DFT results

| compound | space group | case | theory | remark | result |
|---|---|---|---|---|---|
| one Cr atom on free-standing graphene with a four-atom hole (one C and its three neighbours) | - | - | HSE06+rVV10 on r2SCAN+rVV10 geometries | the same calculation in r2SCAN+rVV10 missed its lab check | E_ads at the most favorable site, referenced to the isolated atom, positive for binding 3.08 eV; energy change from an adatom on the pristine sheet to the most stable site -2.82 eV |
| one Se atom on free-standing monolayer h-BN with a divacancy | - | - | r2SCAN+rVV10 | barely checked against measurements | binding energy E_b at the lowest-energy site (with respect to the isolated atom, positive for binding) 6.02 eV; energy relative to an adatom on the pristine sheet (at its deepest site) -5.57 eV |
| one Mo atom on free-standing monolayer 1H-MoS2 with Re in place of one Mo | - | - | RPBE on r2SCAN+rVV10 geometries | the same calculation in r2SCAN+rVV10 missed its lab check; a lower state that displaces an atom of the sheet isn't counted | E_ads at the most favorable site, referenced to the isolated atom, positive for binding 2.39 eV; energy change from an adatom on the pristine sheet to the most stable site -1.57 eV |
| one Cs atom on free-standing monolayer 1H-TaS2 with one Ta vacancy | - | - | rev-vdW-DF2 | the same calculation in r2SCAN+rVV10 missed its lab check | E_ads at the most favorable site, referenced to the isolated atom, positive for binding 3.60 eV; energy at the penetration transition state, referenced to the free atom 1.14 eV; E_f at the lowest-energy site (μ_Cs = bulk Cs) -2.88 eV; transition-state energy of through-layer migration, bulk cesium as reference 1.86 eV; energy change from an adatom on the pristine sheet to the most stable site 0.01 eV; energy at the through-sheet saddle point with respect to an adatom on the defect-free sheet 4.75 eV |
| one indium atom on an unsupported, defect-free monolayer of 1T-ZrS2 | - | - | HSE06+rVV10 on r2SCAN+rVV10 geometries | the same calculation in r2SCAN+rVV10 missed its lab check | E_ads at the most favorable site, referenced to the isolated atom, positive for binding 2.42 eV |
| one Ag atom on a free-standing graphene monolayer with a divacancy and 4 substitutional O at its rim | - | - | HSE06+rVV10 on r2SCAN+rVV10 geometries | the same calculation in r2SCAN+rVV10 missed its lab check | E_ads at the most favorable site, referenced to the isolated atom, positive for binding 0.16 eV; energy at the penetration transition state, referenced to the free atom 1.90 eV; energy change from an adatom on the pristine sheet to the most stable site 0.02 eV; energy at the through-sheet saddle point with respect to an adatom on the defect-free sheet 2.07 eV |
| Hf single atom on freestanding graphene with a V_6 hole (one C6 ring removed) edged by 6 substitutional N atoms | - | - | rev-vdW-DF2 on r2SCAN+rVV10 geometries | the same calculation in r2SCAN+rVV10 missed its lab check | E_ads at the most favorable site, referenced to the isolated atom, positive for binding 8.09 eV; energy change from an adatom on the pristine sheet to the most stable site -6.48 eV |
| one Al atom on free-standing monolayer 1H-MoS2 with two S vacancies, one in each face and as close as they can be | - | - | RPBE on r2SCAN+rVV10 geometries | the same calculation in r2SCAN+rVV10 missed its lab check | E_ads at the most favorable site, referenced to the isolated atom, positive for binding 1.76 eV; energy at the penetration transition state, referenced to the free atom 0.73 eV; energy change from an adatom on the pristine sheet to the most stable site -0.77 eV; energy at the through-sheet saddle point with respect to an adatom on the defect-free sheet 1.72 eV |
| one Ti atom on free-standing pristine monolayer 1H-WSe2 | - | - | RPBE on r2SCAN+rVV10 geometries | the same calculation in r2SCAN+rVV10 missed its lab check; a lower state that displaces an atom of the sheet isn't counted | E_ads at the most favorable site, referenced to the isolated atom, positive for binding 1.11 eV |
| one Ti atom on free-standing monolayer 1H-TaS2 with one S vacancy in the upper face | - | - | RPBE on rev-vdW-DF2 geometries | the same calculation in r2SCAN+rVV10 missed its lab check | E_ads at the most favorable site, referenced to the isolated atom, positive for binding 5.07 eV; energy at the penetration transition state, referenced to the free atom -2.85 eV; energy change from an adatom on the pristine sheet to the most stable site 0.72 eV; energy at the through-sheet saddle point with respect to an adatom on the defect-free sheet 2.94 eV |
| Cu | Fm-3m, No. 225 | Ti-Cl complex formed by replacing two Cu atoms with one Ti and one Cl, 108-site supercell, 4.00 Å apart, on lattice sites 3.57 Å apart, sharing no host neighbours | PBEsol on rescaled r2SCAN geometries | the same calculation in r2SCAN missed its lab check on indium's pairs in Cu and Ag | pair binding energy (positive when binding is favorable) -0.152 eV |
| single Co atom on free-standing graphene with a V_C monovacancy, 2% biaxial tensile strain | - | - | r2SCAN+rVV10 | this method missed its lab check | E_ads at the most favorable site, referenced to the isolated atom, positive for binding 7.61 eV; energy at the penetration transition state, referenced to the free atom -5.56 eV; E_f at the lowest-energy site (μ_Co = bulk Co) -2.72 eV; transition-state energy of through-layer migration, bulk cobalt as reference -0.67 eV; energy change from an adatom on the pristine sheet to the most stable site -6.64 eV; energy at the through-sheet saddle point with respect to an adatom on the defect-free sheet -4.59 eV |